| Compound | Case | Theory | Remark | Result |
|---|---|---|---|---|
| the reaction Ru(OH)* → RuO* + H* on Al/Ru-terminated RuAl(110) | - | r2SCAN+rVV10//rev-vdW-DF2 | this method puts whole depositions too far uphill; the slab's lower magnetic state isn't used | reaction energy for separately adsorbed reactants and products -0.05 eV |
| (100) silicon with a 2×1 dimer reconstruction and every dimer atom singly F-terminated | etch step (*Si)2(*SiF)SiF → the surface without it + SiF2(g) (SiF2 leaving, with its neighbour's F; biaxially strained by +2%), 1.23 nm² surface cell | HSE06-D3(BJ)//r2SCAN+rVV10 | not checked against measurements; for the first to leave a perfect terrace | ΔE_rxn to the adsorbed (pre-desorption) products 4.80 eV |
| α-cristobalite SiO2(101) with 4.9 single silanols per nm² | reaction O-SiHCl2* + O → O-SiCl2* + OH (hydrogen abstraction by a radical; following O-H* + SiHCl3 → O-SiHCl2* + HCl; the grafted Si is bonded to one O of the surface), 1.63 nm² cell | rev-vdW-DF2//r2SCAN+rVV10 | not checked against measurements; other bonds change too | overall reaction energy ΔE (isolated reactants → isolated products) -0.59 eV |
| the reaction CHCHC* → CHC* + CH* on Al/Cu-terminated θ-CuAl2(101) | - | optB88-vdW//rev-vdW-DF2 | not checked against measurements | reaction energy for separately adsorbed reactants and products 0.96 eV |
| the reaction Rh(CH2CHCHCH2)(Cp)* → Rh(CH2CHCHCH2)* + (Cp)* on Rh(100) | - | RPBE//rev-vdW-DF2 | this method puts whole depositions too far uphill; an adsorbate's ring lies on the surface, and has nearly left its metal | reaction energy for separately adsorbed reactants and products -1.05 eV |
| scission of a ring bond in cyclo[CCCHCHCH]*, yielding CCHCHCHC*, on Pt(111) | - | r2SCAN+rVV10//rev-vdW-DF2 | not checked against measurements | reaction energy for separately adsorbed reactants and products -1.52 eV |
| hydroxylated β-Ga2O3(010) surface (5.8 terminal OH nm⁻², 5.8 bridging OH nm⁻²) | reaction O-GaMe2* + OH → O-GaMe(OH)* + Me (ligand's substitution by a radical; following O-H* + GaMe3 → O-GaMe2* + CH4; the grafted Ga is bonded to one O and one OH of the surface), 1.37 nm² surface cell | HSE06-D3(BJ)//r2SCAN+rVV10 | not checked against measurements | reaction energy ΔE, separated reactants → separated products -1.44 eV; overall reaction energy at the best site found, separated reactants to separated products -2.06 eV; energy of the adsorbed products relative to the separated reactants, before desorption -1.58 eV; desorption energy of the gaseous product 0.14 eV |
| the reaction NiCl2* → NiCl* + Cl* on Al/Ni-terminated NiAl(110) precovered with 5.3 C2H5 per nm² | 0.94 nm² cell | r2SCAN+rVV10//rev-vdW-DF2 | this method puts whole depositions too far uphill; the layer rearranges into a lower form than its reference; an adsorbed state may be short-lived; the layer has a lower arrangement that the search missed | reaction energy for separately adsorbed reactants and products -0.46 eV |
| the reaction H2* → 2 H* on Ir(111) precovered with 1.2 (Cp) per nm² | 1.61 nm² cell | RPBE//rev-vdW-DF2 | not checked against measurements | reaction energy for separately adsorbed reactants and products -0.71 eV |
| hydroxylated m-HfO2(-111) with 2.3 terminal and 2.3 bridging OH per nm² | reaction O-H* + O-SiCl3* → (O)2SiCl2* + HCl (later ligand exchange; following O-H* + SiCl4 → O-SiCl3* + HCl; the grafted Si is bonded to two O of the surface), 1.31 nm² supercell | HSE06-D3(BJ)//r2SCAN+rVV10 | not checked against measurements; other bonds change too | energy of reaction including desorption of the gaseous product 1.40 eV; reaction energy with the products still adsorbed 0.92 eV; desorption energy of the gas-phase product 0.48 eV |
| AlFI2(ads) → AlI2(ads) + F(ads) on Al-terminated Ni2Al3(10-11) | - | RPBE//rev-vdW-DF2 | this method puts whole depositions too far uphill | reaction energy for separately adsorbed reactants and products 0.07 eV |
| Ti(0001) with a terrace I density of 0.8 per nm² | etch step *TiI3 + *I → TiI4(g) (the Ti is an adatom, and takes I from the terrace), 1.19 nm² surface cell | r2SCAN+rVV10 | not checked against measurements; r2SCAN+rVV10's magnetism here may be an artefact | reaction energy with the separated products as the final state 6.74 eV; ΔE_rxn (to adsorbed products) 0.35 eV; product desorption energy 6.38 eV |
| a-SrTiO3 | reaction Sr-O + NH3 → Sr-NH2 + H-O of one molecule with one Sr-O bond, one 2.61 Å bond taken as a low-product site, its attacked Sr bound to 8 O and its leaving O bound to 1 Ti and 3 Sr at 87°, 104° and 159° to the bond | r2SCAN+rVV10 | this method missed its lab check on reaction energies; a learned potential made the glass; other bonds change too; the search is unsure in glasses with a metal; the attacked bond doesn't fully break | net reaction energy E_rxn (reference: molecule in vacuum and empty glass matrix, negative values favorable) 0.12 eV |
| SiH2N(CH3)2* dissociating to N(CH3)2* + SiH2* on Mo/Si-terminated tetragonal MoSi2 (110) | - | rev-vdW-DF2 | not checked against measurements | reaction energy for separately adsorbed reactants and products 0.01 eV |
| (100) germanium with a 2×1 dimer reconstruction and every dimer atom singly H-terminated | etch step (*Ge)GeH3 + *Ge-H → *Ge + *Ge + GeH4(g) (GeH4 leaving, with a neighbour's H; once the site has reacted with 2 H2), 1.28 nm² surface cell | HSE06-D3(BJ)//r2SCAN+rVV10 | not checked against measurements; may include the relief of strain in an etched pit | ΔE_rxn to the adsorbed (pre-desorption) products 1.20 eV |
| CH3 loss from Al(acac)(CH3)2* giving Al(acac)(CH3)* + CH3* on Ru(10-11) | acac: acetylacetonate | r2SCAN+rVV10//rev-vdW-DF2 | this method puts whole depositions too far uphill | reaction energy for separately adsorbed reactants and products -0.62 eV |
| H-terminated Si0.5Ge0.5(100)-(2×1) with one H per dimer atom | etch step (*Si)2GeH2 → the surface without it + GeH2(g) (GeH2 leaving; once the site has reacted with 1 H2), at the Ge that starts bonded to H at 1.53, H at 1.54, Si at 2.39 and Si at 2.40 Å, whose 2.40 Å bond breaks, whose 2.39 Å bond breaks, 1.22 nm² cell | HSE06-D3(BJ)//r2SCAN+rVV10 with a ωB97M-V cluster correction | r2SCAN+rVV10 missed its lab check on desorption; one random arrangement of the alloy | reaction energy E_rxn with the separated products as the final state 4.46 eV |
| surface-fluorinated α-Al2O3(0001), 15.3 F nm⁻² | ligand transfer F* + CH3COCl → Cl* + CH3COF, which hands Cl to a top Al atom (originally bonded to 3 O and 3 F), 1.37 nm² surface cell | HSE06-D3(BJ)//r2SCAN+rVV10 | not checked against measurements; a surface atom is also pulled from its site | ΔE from separated reactants to adsorbed products, prior to desorption 2.11 eV |
| bond scission in adsorbed HCO yielding CH* + O* on the Si/Ti-terminated (131) plane of the C54 polymorph of TiSi2 (Miller indices for a < b < c) | - | rev-vdW-DF2 | not checked against measurements | reaction energy for separately adsorbed reactants and products -1.51 eV |
| surface reaction C2H5_ads → C2H4_ads + H_ads on HfN(100), Hf/N termination | - | RPBE//rev-vdW-DF2 | not checked against measurements | reaction energy for separately adsorbed reactants and products 0.31 eV |
| a-GeS2 | reaction Ge-S + HBr → Ge-Br + H-S of one molecule with one Ge-S bond, typical-bond average, N = 3 | r2SCAN+rVV10 | this method missed its lab check on reaction energies; a learned potential made the glass | net reaction energy E_rxn (reference: molecule in vacuum and empty glass matrix, negative values favorable) -0.06 eV |
| dissociation of adsorbed Si3H8 into adsorbed SiH3SiH2SiH2 and H on the I-covered, Si-terminated NbSi2(10-12) surface (5.2 I nm⁻²) | surface cell area 1.53 nm² | RPBE//rev-vdW-DF2 | not checked against measurements; an adsorbed state may be short-lived; the layer rearranges into a higher form than its reference, and a lower one may exist | reaction energy for separately adsorbed reactants and products -0.67 eV |
| reaction SiF4* → SiF3* + F* on Si-terminated ZrSi2(021) (axes c < a < b) | - | RPBE//rev-vdW-DF2 | not checked against measurements | reaction energy for separately adsorbed reactants and products -0.43 eV |
| reaction Cu(P(CH3)3)(acac)* → Cu(P(CH3)3)* + acac* on Al/Cu-terminated η2-CuAl(001) (axes b < c < a) | acac: acetylacetonate | r2SCAN+rVV10//rev-vdW-DF2 | this method puts whole depositions too far uphill | reaction energy for separately adsorbed reactants and products -0.53 eV |